ReSSe, 2D sheet / PBEsol / work function 4.25 eV
VTaAs2Br2, 2D sheet / PBEsol (remark: doubtful) / work function 3.95 eV